With r2SCAN meta-GGA, we obtain for tetragonal MgRuZn<sub>2</sub> (P4/mmm, No. 123) a magnesium electric field gradient (V<sub>zz</sub>) of 1.77 ×10²¹ V/m², a magnesium electric field gradient (EFG) asymmetry parameter of 0.00, an unsigned quadrupole coupling constant (QCC) of Mg of 8.54 MHz, a Mg NQR frequency ν<sub>NQR</sub> (highest line) of 2.56 MHz, a ruthenium electric field gradient (V<sub>zz</sub>) of 3.52 ×10²¹ V/m² and a ruthenium electric field gradient (EFG) asymmetry parameter of 0.00.
With r2SCAN+rVV10, we obtain for monoclinic C<sub>2</sub>H<sub>6</sub>N<sub>2</sub>O (P2<sub>1</sub>/c, No. 14) an oxygen electric field gradient (V<sub>zz</sub>) of -12.0 ×10²¹ V/m², an oxygen electric field gradient (EFG) asymmetry parameter of 0.97, an unsigned quadrupole coupling constant (QCC) of O of 7.46 MHz and an O NQR frequency ν<sub>NQR</sub> (highest line) of 1.98 MHz.
Calculations on monoclinic K<sub>2</sub>CuVCl<sub>6</sub> (C2, No. 5) with r2SCAN+U+rVV10 yield a potassium electric field gradient (V<sub>zz</sub>) of -0.96 ×10²¹ V/m², a potassium electric field gradient (EFG) asymmetry parameter of 0.57, an unsigned quadrupole coupling constant (QCC) of K of 1.39 MHz, a K NQR frequency ν<sub>NQR</sub> (highest line) of 0.734 MHz, a copper electric field gradient (V<sub>zz</sub>) of 1.54 ×10²¹ V/m² and a copper electric field gradient (EFG) asymmetry parameter of 0.54.
With r2SCAN meta-GGA, we obtain for orthorhombic La<sub>5</sub>YAg<sub>6</sub> (Cmmm, No. 65) an yttrium electric field gradient (V<sub>zz</sub>) of 0.65 ×10²¹ V/m² and an yttrium electric field gradient (EFG) asymmetry parameter of 0.90.
Calculations on orthorhombic Ca<sub>3</sub>Au<sub>4</sub>Ga<sub>4</sub> (Immm, No. 71) with r2SCAN meta-GGA yield a gallium electric field gradient (V<sub>zz</sub>) of 3.78 ×10²¹ V/m², a gallium electric field gradient (EFG) asymmetry parameter of 0.64, an unsigned quadrupole coupling constant (QCC) of Ga of 15.6 MHz and a Ga NQR frequency ν<sub>NQR</sub> (highest line) of 8.32 MHz.
Calculations on tetragonal YbCr<sub>4</sub>Al<sub>8</sub> (I4/mmm, No. 139) with r2SCAN meta-GGA yield a chromium electric field gradient (V<sub>zz</sub>) of -3.52 ×10²¹ V/m², a chromium electric field gradient (EFG) asymmetry parameter of 0.36, an unsigned quadrupole coupling constant (QCC) of Cr of 12.8 MHz and a Cr NQR frequency ν<sub>NQR</sub> (highest line) of 6.52 MHz.
Calculations on tetragonal MgRhPt<sub>2</sub> (P4/mmm, No. 123) with r2SCAN meta-GGA yield a magnesium electric field gradient (V<sub>zz</sub>) of 0.11 ×10²¹ V/m², a magnesium electric field gradient (EFG) asymmetry parameter of 0.00, an unsigned quadrupole coupling constant (QCC) of Mg of 0.530 MHz, a Mg NQR frequency ν<sub>NQR</sub> (highest line) of 0.159 MHz, a rhodium electric field gradient (V<sub>zz</sub>) of -2.72 ×10²¹ V/m² and a rhodium electric field gradient (EFG) asymmetry parameter of 0.00.
With r2SCAN meta-GGA, we obtain for tetragonal Nb<sub>2</sub>MnNi<sub>9</sub> (P4/mmm, No. 123) a niobium electric field gradient (V<sub>zz</sub>) of 0.90 ×10²¹ V/m², a niobium electric field gradient (EFG) asymmetry parameter of 0.00, an unsigned quadrupole coupling constant (QCC) of Nb of 6.94 MHz, a Nb NQR frequency ν<sub>NQR</sub> (highest line) of 1.16 MHz, a manganese electric field gradient (V<sub>zz</sub>) of 0.30 ×10²¹ V/m² and a manganese electric field gradient (EFG) asymmetry parameter of 0.00.
Calculations on tetragonal NbNi<sub>12</sub>Si<sub>3</sub> (P4/mmm, No. 123) with r2SCAN meta-GGA yield a niobium electric field gradient (V<sub>zz</sub>) of 2.78 ×10²¹ V/m², a niobium electric field gradient (EFG) asymmetry parameter of 0.00, an unsigned quadrupole coupling constant (QCC) of Nb of 21.5 MHz and a Nb NQR frequency ν<sub>NQR</sub> (highest line) of 3.59 MHz.
With r2SCAN meta-GGA, we obtain for orthorhombic Na<sub>2</sub>NpTeO<sub>7</sub> (Ama2, No. 40) a tellurium electric field gradient (V<sub>zz</sub>) of 21.5 ×10²¹ V/m² and a tellurium electric field gradient (EFG) asymmetry parameter of 0.06.
Calculations on orthorhombic CeScS<sub>3</sub> (Pnma, No. 62) with r2SCAN meta-GGA yield a scandium electric field gradient (V<sub>zz</sub>) of 1.44 ×10²¹ V/m², a scandium electric field gradient (EFG) asymmetry parameter of 0.33, an unsigned quadrupole coupling constant (QCC) of Sc of 7.65 MHz and a Sc NQR frequency ν<sub>NQR</sub> (highest line) of 1.62 MHz.
With r2SCAN meta-GGA, we obtain for monoclinic Sc<sub>3</sub>Au<sub>4</sub>Ga<sub>2</sub> (C2/m, No. 12) a gallium electric field gradient (V<sub>zz</sub>) of 12.9 ×10²¹ V/m², a gallium electric field gradient (EFG) asymmetry parameter of 0.14, an unsigned quadrupole coupling constant (QCC) of Ga of 53.3 MHz and a Ga NQR frequency ν<sub>NQR</sub> (highest line) of 26.7 MHz.
Calculations on AgAl5 (P-3m1) with r2SCAN meta-GGA yield a silver electric field gradient (V<sub>zz</sub>) of 0.33 ×10²¹ V/m² and a silver electric field gradient (EFG) asymmetry parameter of 0.00.
With r2SCAN meta-GGA, we obtain for rhombohedral ScZr<sub>2</sub>Ni<sub>9</sub> (R-3m, No. 166) a scandium electric field gradient (V<sub>zz</sub>) of 3.05 ×10²¹ V/m², a scandium electric field gradient (EFG) asymmetry parameter of 0.00, an unsigned quadrupole coupling constant (QCC) of Sc of 16.2 MHz, a Sc NQR frequency ν<sub>NQR</sub> (highest line) of 3.48 MHz, a zirconium electric field gradient (V<sub>zz</sub>) of 1.85 ×10²¹ V/m² and a zirconium electric field gradient (EFG) asymmetry parameter of 0.00.
Calculations on orthorhombic CsCdAmTe<sub>3</sub> (Cmcm, No. 63) with r2SCAN+rVV10 yield a cesium electric field gradient (V<sub>zz</sub>) of 2.55 ×10²¹ V/m², a cesium electric field gradient (EFG) asymmetry parameter of 0.16, an unsigned quadrupole coupling constant (QCC) of Cs of 0.211 MHz, a Cs NQR frequency ν<sub>NQR</sub> (highest line) of 0.045 MHz, a cadmium electric field gradient (V<sub>zz</sub>) of -4.77 ×10²¹ V/m² and a cadmium electric field gradient (EFG) asymmetry parameter of 0.23.
Calculations on orthorhombic Ba<sub>4</sub>Cu<sub>3</sub>Zn (Pmm2, No. 25) with r2SCAN meta-GGA yield a zinc electric field gradient (V<sub>zz</sub>) of 4.04 ×10²¹ V/m², a zinc electric field gradient (EFG) asymmetry parameter of 0.77, an unsigned quadrupole coupling constant (QCC) of Zn of 11.9 MHz and a Zn NQR frequency ν<sub>NQR</sub> (highest line) of 3.28 MHz.